Computed values

Calculations on PSeTh in P4/nmm with MACE-MPA-0 (machine-learned potential) yield a formation energy of -1.44 eV per atom.

With AM05, we obtain for LiAsSe2 in Cm (remark: doubtful: it includes the strain energy of another functional's geometry) a formation energy of -0.55 eV per atom.

Calculations on ordered Mg0.5Zn0.5Te in P3m1 with MS2 (remark: doubtful: it includes the strain energy of another functional's geometry) yield a formation energy of -0.65 eV per atom.

With DFT (PBE), we obtain for ordered HfSn0.5Si0.5O4 in Pc (superlattice period 2 + 2) a formation energy of -2.66 eV per atom.